Relaxed structures from a DFT study of interstitial O near the interface of SiO2 on the polar faces of 4H-SiC

They can include metastable forms and reference structures, such as a clean host or a free molecule. Learned potentials proposed many of the starting structures, and made any amorphous part.

A periodic cell (C91H8O64Si120, charge +1, net moment 1 μB), relaxed in r2SCAN:
283
Lattice="11.0972 0 0 -0.4268 11.089 0 -0.8096 0.6209 25.9901" pbc="T T T"
C 4.054 4.638 0.501
C 4.924 1.637 0.644
C 3.164 7.627 0.622
C 7.954 1.043 0.732
C 0.965 5.304 0.723
C 6.152 6.865 0.696
C 8.269 9.029 0.698
C 10.843 0.114 0.759
C 1.879 2.385 0.755
C 10.006 3.054 0.782
C 7.027 3.892 0.774
C 9.177 6.069 0.811
C 0.176 8.291 0.799
C 5.297 9.818 0.78
C 2.311 10.562 0.753
Si 3.619 2.902 1.226
Si 2.748 5.856 1.162
Si 6.589 2.177 1.341
Si 5.732 5.132 1.286
Si 7.847 7.323 1.345
Si 4.871 8.087 1.325
Si 1.889 8.82 1.333
Si 7.027 10.323 1.263
Si 1.452 0.664 1.37
Si 0.598 3.582 1.376
Si 8.731 4.32 1.385
Si -0.232 6.587 1.429
Si 9.976 9.502 1.369
Si 4.027 11.045 1.354
Si 9.626 1.367 1.488
C 2.744 5.846 3.125
C 6.589 2.155 3.233
C 3.613 2.902 3.16
C 5.723 5.114 3.192
C 7.87 7.321 3.232
C 4.873 8.074 3.214
C 1.899 8.807 3.227
C 7.028 10.315 3.19
C 4.029 11.039 3.237
C 1.462 0.672 3.255
C 9.595 1.392 3.328
C 0.612 3.612 3.26
C 8.729 4.359 3.262
C -0.228 6.574 3.286
C 9.993 9.524 3.256
Si 3.179 1.182 3.846
Si 5.304 3.39 3.835
Si 2.333 4.128 3.815
Si 7.432 5.597 3.849
Si 4.443 6.343 3.817
Si 1.49 7.075 3.844
Si 6.587 8.573 3.829
Si 6.165 0.434 3.853
Si 0.203 1.899 3.913
Si 8.292 2.636 3.885
Si 10.438 4.847 3.887
Si 9.576 7.806 3.881
Si 3.601 9.31 3.854
Si 0.613 10.029 3.869
Si 8.721 10.756 3.892
C 5.308 3.385 5.743
C 2.333 4.128 5.736
C 7.437 5.599 5.75
C 4.45 6.344 5.729
C 1.485 7.076 5.747
C 6.588 8.568 5.737
C 6.165 0.425 5.753
C 3.179 1.177 5.753
C 0.195 1.902 5.794
C 8.292 2.637 5.774
C 10.435 4.853 5.774
C 9.58 7.811 5.769
C 3.602 9.308 5.754
C 0.617 10.034 5.768
C 8.72 10.763 5.78
Si 1.478 0.672 6.391
Si 9.575 1.405 6.388
Si 6.581 2.146 6.377
Si 3.607 2.896 6.375
Si 0.629 3.631 6.383
Si 8.722 4.365 6.374
Si 5.726 5.112 6.359
Si 2.756 5.848 6.372
Si -0.226 6.582 6.371
Si 7.863 7.329 6.361
Si 4.879 8.072 6.359
Si 1.902 8.802 6.378
Si 10.007 9.537 6.386
Si 7.01 10.284 6.384
Si 4.032 11.031 6.379
C 1.477 0.676 8.285
C 9.575 1.408 8.274
C 6.579 2.142 8.274
C 3.608 2.89 8.281
C 0.63 3.632 8.276
C 8.725 4.364 8.264
C 5.727 5.112 8.258
C 2.753 5.848 8.276
C -0.225 6.585 8.26
C 7.864 7.334 8.252
C 4.88 8.072 8.259
C 1.902 8.803 8.274
C 10.01 9.543 8.275
C 7.009 10.288 8.281
C 4.031 11.029 8.282
Si 7.869 0.924 8.91
Si 4.878 1.659 8.933
Si 1.907 2.404 8.915
Si 10.02 3.127 8.882
Si 7.004 3.867 8.862
Si 4.023 4.612 8.902
Si 1.048 5.353 8.907
Si 9.155 6.103 8.852
Si 6.155 6.843 8.873
Si 3.182 7.573 8.905
Si 0.194 8.308 8.893
Si 8.295 9.06 8.884
Si 5.303 9.793 8.91
Si 2.329 10.529 8.905
Si -0.663 11.273 8.896
C 7 3.863 10.746
C 9.15 6.103 10.733
C 7.874 0.928 10.822
C 1.909 2.411 10.823
C 10.025 3.121 10.781
C 4.019 4.613 10.816
C 1.047 5.35 10.819
C 6.154 6.846 10.775
C 3.186 7.576 10.817
C 0.19 8.302 10.788
C 8.296 9.069 10.784
C 5.304 9.794 10.82
C 2.326 10.53 10.798
C -0.662 11.277 10.788
C 4.878 1.658 10.873
Si 8.721 4.361 11.267
Si 5.738 5.108 11.343
Si 7.872 7.338 11.335
Si 1.475 0.678 11.403
Si 9.591 1.406 11.439
Si 2.754 5.857 11.45
Si -0.249 6.574 11.399
Si 1.894 8.809 11.416
Si 10.017 9.55 11.389
Si 7.009 10.291 11.434
Si 6.601 2.156 11.455
Si 3.599 2.904 11.5
Si 0.62 3.625 11.451
Si 4.886 8.077 11.455
Si 4.015 11.003 11.479
C 8.71 4.355 13.105
C 5.756 5.11 13.241
C 7.882 7.344 13.25
C 1.481 0.682 13.259
C -0.272 6.554 13.302
C 1.876 8.811 13.293
C 10.018 9.552 13.262
C 7.01 10.294 13.325
C 9.601 1.408 13.388
C 6.625 2.163 13.402
C 0.596 3.62 13.377
C 2.768 5.872 13.36
C 4.901 8.074 13.401
C 4.011 10.986 13.404
C 3.6 2.93 13.475
Si 7.483 5.605 13.561
Si 8.366 2.711 13.895
Si 10.34 4.838 13.9
Si 4.509 6.334 13.928
Si 1.428 7.099 13.906
Si 9.602 7.826 13.851
Si 0.618 10.055 13.89
Si 8.73 10.754 13.926
Si 6.149 0.418 13.981
Si 3.161 1.152 13.972
Si 0.235 1.87 13.983
Si 5.363 3.418 13.973
Si 2.259 4.199 14.044
Si 6.625 8.571 13.964
Si 3.542 9.232 14.045
H 1.254 7.167 15.351
O 8.811 3.248 15.47
O 4.782 6.176 15.543
O 9.504 7.933 15.476
O 0.66 10.219 15.534
O 6.041 0.425 15.592
O 2.945 1.032 15.598
O 0.422 1.664 15.639
O 5.598 3.68 15.582
C 9.559 4.389 15.56
O 1.956 4.491 15.648
O 6.967 8.566 15.586
O 8.727 10.509 15.559
O 3.32 8.937 15.657
Si 8.462 9.005 16.143
Si 1.517 0.552 16.233
Si 5.185 4.938 16.528
H 9.747 4.678 16.587
H 10.307 1.749 17.055
Si 2.381 5.124 17.096
O 2.428 6.74 17.087
Si 3.062 8.24 17.125
Si 6.168 0.718 17.17
O 7.368 1.763 17.372
O 3.863 4.538 17.36
O 4.812 1.412 17.739
O 6.247 5.324 17.669
O 8.724 8.939 17.705
O 4.52 8.147 17.799
O 1.205 11.507 17.829
O 9.961 1.521 17.927
O 6.038 10.368 17.862
O 2.072 9.108 18.062
O 1.488 4.573 18.321
Si 8.56 2.147 18.391
O 8.683 3.772 18.522
O 8.921 6.467 18.71
Si 5.548 9.041 18.658
Si 1.459 10.327 18.947
Si 8.368 7.975 18.956
Si 4.525 2.197 19.137
O 6.756 8.051 19.065
O 2.968 2.598 19.282
Si 5.853 5.03 19.263
O 5.472 3.466 19.359
Si 8.667 5.064 19.504
O 0.041 10.015 19.64
Si 1.859 3.7 19.659
H 4.783 5.901 19.739
O 8.148 1.45 19.792
O 4.816 9.537 19.992
O 0.498 3.002 20.191
O 7.19 5.22 20.152
O 2.485 10.672 20.171
O 4.957 1.155 20.285
O 9.034 8.585 20.278
O 9.769 4.861 20.657
Si 4.037 10.762 20.681
Si 10.078 9.693 20.82
O 2.416 4.653 20.872
Si 8.656 1.163 21.291
Si -0.536 3.601 21.305
O 9.24 10.983 21.317
O 9.511 2.47 21.744
O 1.042 6.702 21.748
O -0.233 9.03 22.071
O 7.337 0.927 22.219
Si 1.64 5.252 22.174
O 4.503 10.671 22.229
O 0.4 4.221 22.497
Si 0.189 7.642 22.756
Si 5.609 11.522 23.075
O 9.959 6.802 23.201
O 2.525 5.516 23.503
O 5.211 1.571 23.837
O 1.138 7.92 24.045
O 8.826 4.466 24.098
O 4.101 3.704 24.221
O 9.764 2.039 24.32
O 5.076 5.992 24.309
O 3.932 8.186 24.265
O 6.676 8.245 24.276
O 2.383 10.121 24.331
O 8.699 10.382 24.33
O 6.146 10.649 24.312
O -0.009 11.237 24.33
O 2.61 1.59 24.365
Si 9.585 5.882 24.469
Si 3.673 5.181 24.602
Si 4.064 2.209 24.749
Si 5.317 7.516 24.815
Si 2.437 8.565 24.76
Si 7.309 9.672 24.833
Si 1.491 11.322 24.898
Si 9.625 11.63 24.883
Si 8.792 3.127 25.042
O 7.44 2.143 25.324
O -0.098 5.667 25.284
O 8.545 6.769 25.354
H 0.987 3.018 25.65
H 6.25 4.501 25.669
H -0.654 8.864 25.693
H 4.455 10.449 25.677

A periodic cell (C91H8O64Si120, charge +2), relaxed in r2SCAN:
283
Lattice="11.0972 0 0 -0.4268 11.089 0 -0.8096 0.6209 25.9901" pbc="T T T"
C 4.048 4.642 0.498
C 4.917 1.642 0.644
C 3.159 7.632 0.62
C 7.948 1.047 0.73
C 0.96 5.308 0.721
C 6.147 6.869 0.694
C 8.264 9.032 0.698
C 10.837 0.118 0.759
C 1.873 2.389 0.754
C 10 3.058 0.78
C 7.021 3.896 0.772
C 9.171 6.072 0.811
C 0.17 8.295 0.798
C 5.291 9.822 0.78
C 2.304 10.566 0.752
Si 3.612 2.907 1.223
Si 2.742 5.86 1.158
Si 6.583 2.181 1.336
Si 5.726 5.137 1.282
Si 7.842 7.326 1.342
Si 4.866 8.091 1.322
Si 1.884 8.824 1.33
Si 7.021 10.327 1.259
Si 1.446 0.668 1.367
Si 0.592 3.586 1.372
Si 8.725 4.323 1.382
Si -0.237 6.591 1.426
Si 9.97 9.505 1.367
Si 4.02 11.049 1.351
Si 9.62 1.371 1.485
C 2.739 5.85 3.124
C 6.584 2.159 3.232
C 3.608 2.906 3.16
C 5.718 5.118 3.191
C 7.865 7.324 3.232
C 4.868 8.077 3.214
C 1.894 8.811 3.226
C 7.023 10.318 3.19
C 4.024 11.043 3.236
C 1.456 0.676 3.254
C 9.59 1.396 3.327
C 0.606 3.616 3.259
C 8.724 4.363 3.263
C -0.233 6.577 3.286
C 9.988 9.528 3.256
Si 6.16 0.437 3.848
Si 3.173 1.185 3.84
Si 5.299 3.394 3.829
Si 2.327 4.132 3.81
Si 7.427 5.6 3.845
Si 4.438 6.346 3.812
Si 1.484 7.078 3.839
Si 6.582 8.577 3.825
Si 3.596 9.313 3.849
Si 0.198 1.903 3.909
Si 8.287 2.64 3.881
Si 10.433 4.85 3.883
Si 9.571 7.81 3.876
Si 0.608 10.033 3.864
Si 8.716 10.76 3.888
C 5.303 3.388 5.742
C 2.328 4.131 5.736
C 4.446 6.347 5.729
C 1.479 7.08 5.747
C 6.583 8.571 5.737
C 6.161 0.429 5.753
C 3.174 1.18 5.752
C 0.19 1.905 5.794
C 8.287 2.641 5.775
C 10.43 4.857 5.775
C 7.433 5.602 5.751
C 9.575 7.815 5.77
C 3.598 9.311 5.753
C 0.613 10.037 5.767
C 8.716 10.768 5.781
Si 1.473 0.675 6.384
Si 9.571 1.409 6.383
Si 6.576 2.15 6.371
Si 3.602 2.898 6.366
Si 0.624 3.634 6.378
Si 8.717 4.369 6.368
Si 5.722 5.114 6.353
Si 2.751 5.851 6.364
Si -0.231 6.585 6.365
Si 7.859 7.333 6.355
Si 4.874 8.075 6.351
Si 1.897 8.806 6.371
Si 10.003 9.541 6.38
Si 7.006 10.287 6.378
Si 4.027 11.035 6.371
C 1.473 0.677 8.284
C 9.571 1.412 8.278
C 6.576 2.146 8.277
C 3.604 2.892 8.277
C 0.623 3.634 8.28
C 8.721 4.369 8.267
C 5.723 5.114 8.261
C 2.748 5.851 8.273
C -0.231 6.588 8.263
C 7.861 7.337 8.254
C 4.875 8.076 8.257
C 1.897 8.805 8.273
C 10.006 9.546 8.276
C 7.006 10.291 8.28
C 4.028 11.032 8.28
Si 9.151 6.106 8.848
Si 7.865 0.925 8.902
Si 4.874 1.662 8.924
Si 1.904 2.405 8.905
Si 10.012 3.133 8.878
Si 7.004 3.871 8.859
Si 4.016 4.614 8.889
Si 1.045 5.357 8.898
Si 6.149 6.847 8.862
Si 3.178 7.576 8.897
Si 0.19 8.311 8.888
Si 8.292 9.064 8.877
Si 5.3 9.796 8.903
Si 2.326 10.53 8.897
Si -0.666 11.275 8.889
C 9.146 6.106 10.744
C 7.872 0.93 10.823
C 1.908 2.409 10.818
C 10.015 3.128 10.797
C 7.003 3.869 10.758
C 4.008 4.613 10.808
C 1.044 5.353 10.817
C 6.149 6.85 10.769
C 3.181 7.578 10.814
C 0.187 8.305 10.793
C 8.294 9.075 10.785
C 5.302 9.797 10.819
C 2.327 10.529 10.792
C -0.664 11.278 10.79
C 4.875 1.662 10.873
Si 8.72 4.372 11.279
Si 5.72 5.112 11.317
Si 7.864 7.348 11.317
Si 1.479 0.674 11.391
Si 9.588 1.403 11.427
Si 6.596 2.156 11.44
Si 0.625 3.624 11.428
Si 2.75 5.862 11.442
Si -0.247 6.578 11.391
Si 4.88 8.082 11.447
Si 1.893 8.813 11.412
Si 10.014 9.552 11.389
Si 7.005 10.294 11.431
Si 3.595 2.906 11.493
Si 4.013 11.004 11.472
C 1.491 0.673 13.245
C 8.703 4.382 13.183
C 5.73 5.11 13.219
C 7.872 7.349 13.249
C -0.268 6.553 13.313
C 1.873 8.815 13.293
C 10.015 9.551 13.269
C 7.01 10.298 13.33
C 9.605 1.409 13.395
C 6.619 2.163 13.403
C 0.611 3.607 13.356
C 2.763 5.875 13.357
C 4.896 8.079 13.395
C 4.011 10.988 13.4
C 3.599 2.931 13.479
Si 7.428 5.628 13.479
Si 8.349 2.689 13.844
Si 10.389 4.827 13.86
Si 4.498 6.344 13.921
Si 1.436 7.109 13.912
Si 9.596 7.825 13.85
Si 0.619 10.057 13.895
Si 8.728 10.748 13.934
Si 6.143 0.412 13.984
Si 3.164 1.149 13.974
Si 0.26 1.854 13.964
Si 5.356 3.422 13.969
Si 2.266 4.204 14.045
Si 6.611 8.578 13.961
Si 3.539 9.236 14.046
H 1.253 7.177 15.355
O 8.941 3.21 15.524
O 4.789 6.177 15.53
O 9.481 7.905 15.477
O 0.646 10.242 15.535
O 6.042 0.428 15.592
O 2.955 1.028 15.599
O 0.449 1.69 15.606
O 5.637 3.695 15.57
C 9.839 4.094 15.605
O 1.913 4.508 15.639
O 6.958 8.566 15.582
O 8.733 10.504 15.578
O 3.318 8.94 15.655
Si 8.449 8.987 16.148
Si 1.517 0.578 16.235
Si 5.185 4.942 16.521
H 10.231 4.227 16.619
Si 2.376 5.129 17.09
O 2.437 6.743 17.082
Si 3.062 8.248 17.128
Si 6.162 0.713 17.174
H 9.836 0.8 17.259
O 3.853 4.52 17.319
O 7.372 1.759 17.36
O 4.808 1.403 17.741
O 6.245 5.327 17.66
O 8.724 8.938 17.706
O 1.619 0.425 17.828
O 4.522 8.156 17.795
O 9.935 1.522 17.888
O 6.054 10.366 17.859
O 2.064 9.115 18.056
O 1.477 4.575 18.308
Si 8.54 2.144 18.412
O 8.745 3.762 18.5
O 8.92 6.46 18.691
Si 5.549 9.043 18.663
Si 1.452 10.331 18.948
Si 8.367 7.966 18.961
Si 4.513 2.196 19.138
O 6.756 8.046 19.061
O 2.96 2.607 19.265
O 5.469 3.462 19.329
Si 5.858 5.023 19.258
Si 8.687 5.056 19.494
O 0.026 10.021 19.628
Si 1.849 3.704 19.654
H 4.794 5.898 19.738
O 8.085 1.498 19.819
O 4.815 9.55 19.988
O 7.206 5.19 20.131
O 0.488 3.001 20.178
O 2.478 10.671 20.169
O 4.941 1.161 20.29
O 9.039 8.573 20.276
O 9.778 4.862 20.652
Si 4.029 10.765 20.689
Si 10.07 9.695 20.819
O 2.406 4.663 20.858
Si 8.635 1.173 21.303
Si -0.532 3.599 21.309
O 9.213 10.986 21.28
O 9.511 2.469 21.741
O 1.031 6.709 21.743
O -0.24 9.041 22.069
O 7.328 0.93 22.236
Si 1.637 5.263 22.17
O 4.497 10.67 22.232
O 0.406 4.22 22.492
Si 0.183 7.649 22.756
Si 5.597 11.522 23.088
O 9.953 6.809 23.199
O 2.527 5.527 23.493
O 5.198 1.573 23.841
O 1.134 7.926 24.04
O 8.824 4.47 24.094
O 4.091 3.708 24.217
O 9.758 2.042 24.317
O 5.073 5.995 24.308
O 3.929 8.19 24.263
O 6.673 8.248 24.273
O 2.379 10.127 24.329
O 8.69 10.388 24.325
O 6.134 10.648 24.322
O -0.017 11.237 24.328
O 2.598 1.596 24.365
Si 9.579 5.888 24.468
Si 3.669 5.187 24.597
Si 4.051 2.215 24.749
Si 5.314 7.519 24.812
Si 2.434 8.57 24.757
Si 7.304 9.673 24.833
Si 1.484 11.326 24.896
Si 9.619 11.634 24.882
Si 8.786 3.132 25.04
O 7.435 2.146 25.322
O -0.103 5.673 25.281
O 8.539 6.773 25.354
H 0.981 3.022 25.648
H 6.245 4.506 25.667
H -0.66 8.868 25.692
H 4.448 10.453 25.678

A periodic cell (C91H8O64Si120), relaxed in r2SCAN:
283
Lattice="11.0972 0 0 -0.4268 11.089 0 -0.8096 0.6209 25.9901" pbc="T T T"
C 4.047 4.634 0.501
C 4.918 1.634 0.641
C 3.156 7.624 0.621
C 7.946 1.041 0.73
C 0.957 5.301 0.722
C 6.143 6.862 0.694
C 8.261 9.027 0.695
C 10.836 0.111 0.757
C 1.871 2.382 0.753
C 9.999 3.051 0.779
C 7.019 3.889 0.772
C 9.169 6.066 0.808
C 0.168 8.288 0.796
C 5.289 9.815 0.776
C 2.303 10.56 0.751
Si 3.611 2.898 1.228
Si 2.74 5.852 1.165
Si 6.581 2.175 1.341
Si 5.724 5.129 1.288
Si 7.839 7.321 1.345
Si 4.863 8.084 1.326
Si 1.881 8.817 1.335
Si 7.019 10.32 1.264
Si 1.445 0.661 1.372
Si 0.591 3.579 1.377
Si 8.723 4.317 1.384
Si -0.24 6.585 1.429
Si 9.968 9.499 1.37
Si 4.019 11.042 1.355
Si 9.619 1.364 1.488
C 2.737 5.843 3.122
C 6.58 2.151 3.23
C 3.606 2.898 3.158
C 5.715 5.111 3.19
C 7.862 7.318 3.229
C 4.864 8.071 3.211
C 1.891 8.804 3.225
C 7.02 10.311 3.186
C 4.021 11.036 3.235
C 1.454 0.669 3.253
C 9.588 1.388 3.324
C 0.604 3.609 3.257
C 8.721 4.356 3.258
C -0.235 6.571 3.283
C 9.986 9.52 3.253
Si 3.171 1.179 3.85
Si 5.296 3.387 3.838
Si 2.326 4.125 3.817
Si 4.435 6.34 3.819
Si 1.482 7.071 3.847
Si 6.578 8.57 3.831
Si 6.157 0.43 3.855
Si 0.196 1.896 3.914
Si 8.284 2.632 3.886
Si 10.431 4.843 3.888
Si 7.424 5.594 3.851
Si 9.568 7.803 3.883
Si 3.593 9.306 3.858
Si 0.605 10.026 3.872
Si 8.712 10.752 3.892
C 6.157 0.419 5.75
C 5.299 3.381 5.741
C 2.327 4.125 5.732
C 7.429 5.595 5.745
C 4.441 6.342 5.726
C 1.478 7.072 5.745
C 6.578 8.564 5.733
C 3.171 1.174 5.754
C 0.187 1.898 5.79
C 8.283 2.633 5.768
C 10.428 4.849 5.769
C 9.571 7.807 5.766
C 3.595 9.304 5.753
C 0.609 10.03 5.767
C 8.711 10.757 5.774
Si 1.469 0.67 6.397
Si 9.566 1.399 6.386
Si 6.572 2.141 6.378
Si 3.598 2.894 6.384
Si 0.624 3.628 6.383
Si 8.713 4.361 6.375
Si 5.718 5.11 6.363
Si 2.749 5.844 6.38
Si -0.232 6.577 6.373
Si 7.853 7.325 6.365
Si 4.872 8.066 6.367
Si 1.895 8.799 6.383
Si 9.998 9.533 6.391
Si 7.002 10.278 6.389
Si 4.024 11.027 6.384
C 7.853 7.33 8.244
C 1.468 0.675 8.287
C 9.565 1.399 8.262
C 6.568 2.134 8.265
C 3.599 2.89 8.285
C 0.626 3.63 8.265
C 8.717 4.358 8.254
C 5.718 5.111 8.251
C 2.748 5.843 8.28
C -0.23 6.582 8.253
C 4.874 8.065 8.263
C 1.896 8.8 8.272
C 9.999 9.539 8.272
C 7.001 10.281 8.28
C 4.022 11.023 8.281
Si 9.146 6.104 8.847
Si 7.86 0.919 8.912
Si 4.867 1.654 8.936
Si 1.895 2.406 8.927
Si 10.019 3.117 8.87
Si 6.988 3.863 8.858
Si 4.024 4.611 8.922
Si 1.041 5.348 8.913
Si 6.151 6.833 8.891
Si 3.175 7.568 8.915
Si 0.186 8.306 8.893
Si 8.285 9.05 8.896
Si 5.295 9.786 8.918
Si 2.319 10.526 8.911
Si -0.674 11.269 8.9
C 10.027 3.105 10.743
C 6.981 3.852 10.72
C 9.144 6.102 10.708
C 7.863 0.92 10.818
C 1.892 2.418 10.837
C 4.03 4.614 10.833
C 1.041 5.346 10.821
C 6.153 6.835 10.788
C 3.179 7.571 10.822
C 0.183 8.304 10.778
C 8.286 9.052 10.787
C 5.294 9.786 10.823
C 2.313 10.529 10.8
C -0.674 11.275 10.787
C 4.861 1.651 10.863
Si 8.714 4.347 11.212
Si 1.46 0.681 11.41
Si 9.578 1.41 11.44
Si 6.583 2.154 11.447
Si 5.763 5.101 11.41
Si -0.263 6.575 11.386
Si 7.869 7.312 11.383
Si 1.884 8.805 11.418
Si 10.005 9.547 11.388
Si 7.005 10.279 11.436
Si 3.589 2.906 11.506
Si 0.588 3.631 11.472
Si 2.753 5.848 11.46
Si 4.886 8.063 11.467
Si 4.005 10.999 11.48
C 8.713 4.31 12.969
C 1.461 0.69 13.267
C 5.81 5.098 13.295
C -0.284 6.572 13.267
C 7.894 7.306 13.264
C 1.867 8.807 13.294
C 10.012 9.562 13.257
C 7.003 10.279 13.325
C 9.577 1.411 13.396
C 6.594 2.149 13.373
C 0.548 3.644 13.435
C 2.768 5.864 13.367
C 4.903 8.058 13.411
C 3.997 10.978 13.403
C 3.58 2.927 13.47
Si 7.624 5.526 13.848
Si 9.59 7.835 13.837
Si 8.329 2.741 13.853
Si 10.229 4.883 13.884
Si 4.535 6.306 13.938
Si 1.412 7.088 13.895
Si 0.607 10.056 13.888
Si 8.718 10.758 13.92
Si 6.141 0.414 13.966
Si 3.148 1.153 13.968
Si 0.201 1.881 13.998
Si 5.35 3.417 13.974
Si 6.645 8.535 13.961
Si 3.54 9.219 14.04
Si 2.241 4.198 14.056
C 8.844 4.847 15.319
H 1.233 7.148 15.341
O 8.572 3.402 15.38
O 9.525 7.948 15.471
O 0.655 10.216 15.536
O 6.031 0.425 15.582
O 2.935 1.033 15.598
O 5.509 3.632 15.605
O 4.762 6.169 15.569
O 6.973 8.559 15.594
O 8.721 10.514 15.555
O 0.405 1.658 15.653
O 1.985 4.475 15.672
O 3.31 8.936 15.659
Si 8.47 9.005 16.131
Si 1.508 0.551 16.228
H 8.915 5.217 16.336
Si 5.171 4.919 16.533
H 10.321 1.766 17.045
Si 2.381 5.127 17.111
O 2.405 6.743 17.1
Si 3.052 8.236 17.118
Si 6.165 0.723 17.153
O 7.368 1.76 17.365
O 3.865 4.567 17.42
O 4.814 1.418 17.742
O 6.256 5.295 17.664
O 8.731 8.949 17.699
O 4.509 8.145 17.801
O 1.203 11.508 17.829
O 9.965 1.529 17.913
O 6.026 10.375 17.858
O 2.068 9.107 18.066
O 1.483 4.572 18.338
Si 8.565 2.159 18.367
O 8.691 3.78 18.504
Si 5.543 9.042 18.645
O 8.927 6.478 18.703
Si 8.367 7.984 18.941
Si 1.458 10.328 18.941
Si 4.531 2.197 19.14
O 6.756 8.055 19.052
O 2.973 2.594 19.297
Si 5.862 5.023 19.256
O 5.479 3.461 19.385
Si 8.676 5.068 19.483
O 0.042 10.02 19.644
Si 1.862 3.696 19.664
H 4.804 5.903 19.741
O 8.156 1.467 19.779
O 4.822 9.532 19.991
O 7.204 5.22 20.143
O 0.507 2.991 20.205
O 2.484 10.669 20.17
O 4.961 1.149 20.286
O 9.026 8.593 20.272
O 9.78 4.863 20.64
Si 4.039 10.756 20.673
Si 10.07 9.697 20.814
O 2.415 4.649 20.885
Si 8.652 1.173 21.277
Si -0.538 3.602 21.299
O 9.235 10.989 21.313
O 9.504 2.477 21.744
O 1.037 6.704 21.751
O -0.248 9.031 22.07
O 7.332 0.932 22.208
Si 1.632 5.253 22.177
O 4.5 10.666 22.225
O 0.387 4.227 22.499
Si 0.178 7.644 22.753
Si 5.606 11.523 23.064
O 9.95 6.801 23.199
O 2.513 5.517 23.511
O 5.204 1.571 23.83
O 1.126 7.923 24.044
O 8.818 4.464 24.096
O 4.091 3.702 24.219
O 9.756 2.036 24.319
O 5.066 5.99 24.308
O 3.922 8.182 24.264
O 6.664 8.246 24.274
O 2.375 10.118 24.33
O 8.693 10.378 24.329
O 6.144 10.653 24.303
O -0.015 11.236 24.328
O 2.605 1.586 24.363
Si 9.577 5.881 24.467
Si 3.663 5.179 24.604
Si 4.059 2.206 24.746
Si 5.307 7.513 24.816
Si 2.427 8.562 24.761
Si 7.301 9.672 24.831
Si 1.485 11.32 24.899
Si 9.619 11.627 24.883
Si 8.785 3.125 25.041
O 7.432 2.142 25.321
O -0.107 5.666 25.281
O 8.535 6.767 25.35
H 0.98 3.015 25.648
H 6.241 4.499 25.667
H -0.661 8.861 25.691
H 4.448 10.447 25.674
